With r²SCAN-L, we obtain for the (10-10) face of Ca2CdO3 (calcium cadmium oxide) [P-3m1] (11.7 Å slab) (remark: doubtful: it includes the strain energy of another functional's geometry) a specific surface energy of 1.9 J/m^2.

Calculations on the (101) face of Rh-Pt-Al compound RhPt4Al5 [P4/m] (5.6 Å slab) with LDA (remark: doubtful: it includes the strain energy of another functional's geometry) yield a specific surface energy of 2.0 J/m^2.

Calculations on the (11-20) face of Pt-Ni-Al compound PtNi3Al6 [P3m1] (6.1 Å slab) with HSE06 yield a theoretical bandgap of 0.0 eV.

Calculations on HgCd5S5Se [Pm] with PET-OMAD-S (machine-learned potential) yield a formation energy from the elements of -0.5 eV/atom.

Calculations on the (001) face of Zr-Bi compound Zr8Bi [I4/mmm] (8.4 Å slab) with r²SCAN yield an average nearest-neighbor distance ⟨dNN⟩ of 3.045 Å, a film thickness measured between the outermost atomic centers of 6.848 Å and a minimum atomic pair distance r_min of 3.001 Å.

With r²SCAN+D3(BJ), we obtain for a Bi-for-S substitution (Bi_S) in Zr5S2Se8 [P-1] (1 out of 4) a unit-cell edge length a of 3.760 Å, a b of 7.245 Å, a length of lattice vector c of 14.47 Å, a ⟨d⟩ from the doped site to its 3 NNs of 3.017 Å and a relative change in volume per atom of 1.140 %.

With LDA+U, we obtain for CoTeI [C2/m] a V/N of 24 Å^3/atom.

Calculations on a Si-for-Ge substitution (Si_Ge) in FeB-type zirconium monogermanide (1 out of 16) with LDA yield a density of states within about 0.4 eV of the Fermi energy of 0.322 states/eV per atom.

With LDA, we obtain for a sheet of Li2PtBr6 [P-31m] (2 layers) an electron affinity of 5.3 eV.

Calculations on a Ti6GeSi2(10-10) slab [P-62m] (11.9 Å slab) with r²SCAN yield an average nearest-neighbor distance ⟨dNN⟩ of 2.578 Å, a film thickness measured between the outermost atomic centers of 10.34 Å and a minimum atomic pair distance r_min of 2.535 Å.

With HSE06+D3(BJ), we obtain for a neutral As-on-S antisite (As_S) in As2SSe2 [R-3m] (cell size N_atoms = 35) a theoretical HOMO-LUMO gap of 0.000 eV.

With HSE06, we obtain for the (11-20) face of MnHgTe2 (manganese mercury telluride) [R-3m] (3.8 Å slab) a theoretical bandgap of 1.6 eV.

Calculations on GaIn4BP6 [Cm] with r²SCAN yield a theoretical bandgap of 0.6 eV.

Calculations on the (101) face of Mg-Zn-In compound Mg4ZnIn5 [P4/mmm] (9.4 Å slab) with LDA (remark: doubtful: it includes the strain energy of another functional's geometry) yield a specific surface energy of 0.8 J/m^2.

Calculations on a Mg-for-Al substitution (Mg_Al) (site 1 of 4) in Al7P6As [Imm2] (1 out of 14) with MS-B86bl (remark: doubtful: it includes the strain energy of another functional's geometry) yield a substitutional energy of 1.4 eV.

Calculations on the Sc-Mn-Pd compound Sc2MnPd9 [P4/mmm] with PBEsol yield a density of states within about 0.4 eV of the Fermi energy of 0.765 states/eV per atom, a spin polarisation near the Fermi level of 6.19 % and a largest atomic spin magnetic moment of 3.871 μ_B.

With r²SCAN, we obtain for the (110) face of Ti-Fe-Al compound Ti4Fe5Al [P4/mmm] (8.2 Å slab) (remark: doubtful) a specific surface energy of 2.3 J/m^2.

Calculations on a magnesium tetraboride(001) slab [Pnma] (11.1 Å slab) with LDA (remark: doubtful: it includes the strain energy of another functional's geometry) yield a specific surface energy of 2.5 J/m^2.

With SOGGA11, we obtain for the Co-Pt-Ni compound CoPt2Ni2 [I4mm] a density of states within about 0.4 eV of the Fermi energy of 1.446 states/eV per atom, a spin polarisation near the Fermi level of -45.22 % and a largest atomic spin magnetic moment of 1.824 μ_B.

With MACE-MPA-0 (machine-learned potential), we obtain for Mo3FeS4 (molybdenum iron sulfide) [P-1] a formation energy from the elements of -0.5 eV/atom.

Calculations on SrRh2SiAs [I4mm] with MS-B86bl yield a theoretical bandgap of 0.0 eV.

Calculations on CaBa2B2Se6 [C2/m] with PET-OMAD-S (machine-learned potential) yield a compression modulus of 34 GPa.

With PBEsol, we obtain for a Zr-for-Nb substitution (Zr_Nb) in Ta5Nb2MoC8 (tantalum niobium molybdenum carbide) [C2/m] (1 out of 4) a density of states within about 0.4 eV of the Fermi energy of 0.329 states/eV per atom.

With PBEsol, we obtain for a rock-salt plutonium antimonide(001) slab (9.2 Å slab) an average nearest-neighbor distance ⟨dNN⟩ of 3.044 Å, a film thickness measured between the outermost atomic centers of 6.289 Å and a minimum atomic pair distance r_min of 3.008 Å.

Calculations on PbGe2F6 [C2/m] with LDA yield a V/N of 16 Å^3/atom.

Calculations on the (100) surface of La3Cu [Pnma] (3.5 Å film) with r²SCAN+SOC yield a work function φ of 2.7 eV.

Calculations on the neutral Al vacancy (V_Al) (next to 9 Al and 3 Cu) in Co-Cu-Al compound CoCuAl3 [R3m] (cell size N_atoms = 35) with PBEsol yield a density of states within about 0.4 eV of the Fermi energy of 0.719 states/eV per atom, a spin polarisation near the Fermi level of -28.47 %, a total magnetization of the cell of 5.736 μ_B and a largest atomic spin magnetic moment of 0.905 μ_B.

With optPBE-vdW, we obtain for Ga substituting for Al in Ag2CuAl [P4mm] (1 in 8) a density of states within about 0.4 eV of the Fermi energy of 0.255 states/eV per atom.

With LDA, we obtain for the Ca-Ni-Ga compound Ca3Ni2Ga4 [C2/m] (remark: doubtful: it includes the strain energy of another functional's geometry) a formation energy from the elements of -0.5 eV/atom.

With r²SCAN, we obtain for a Ge-for-Bi substitution (Ge_Bi) in LaBiRu2O6 (lanthanum bismuth ruthenium oxide) [R3] (1 out of 4) (remark: doubtful: the average over energy may be far from the value at the Fermi level itself, and can even change the other way) a density of states within about 0.4 eV of the Fermi energy of 0.727 states/eV per atom.

With PBEsol+D3, we obtain for a Rb4OBr2(100) slab [I4/mmm] (10.8 Å slab) a valence band maximum below the vacuum level of 2.0 eV.

With PBEsol+DMFT, we obtain for Fe11Si (iron silicide) [Cmmm] a largest persistent d-electron local moment in the paramagnet of 2.058 μ_B and a max. d-shell μ_inst of 2.446 μ_B.